| crystal | space group | system | theory | remark | log10 of the equilibrium concentration of dissolved P in atoms per host atom at 100 °C | log10 of the equilibrium concentration of dissolved P in atoms per host atom at 400 °C | log10 of the equilibrium concentration of dissolved P in atoms per host atom at 800 °C |
|---|---|---|---|---|---|---|---|
| TiSi2 | Fddd | interstitial P, P takes a site of Si and pushes that atom out, under 1 bar each of PH3 and H2, if no compound forms | r²SCAN | not checked against measurements; the lowest interstitial has a host atom off its site, which may take a high barrier to reach; in the undisturbed crystal it would dissolve less, bind to vacancies more strongly and perhaps move faster | -24.9 | -13.1 | -7.5 |
| Ti2N | P42/mnm | interstitial P, P takes a site of N and pushes that atom out, under 1 bar each of PH3 and H2, if no compound forms | RPBE on rescaled r²SCAN geometries | not checked against measurements; the lowest interstitial has a host atom off its site, which may take a high barrier to reach; in the undisturbed crystal it would dissolve less, bind to vacancies more strongly and perhaps move faster | -10.0 | -5.2 | -2.8 |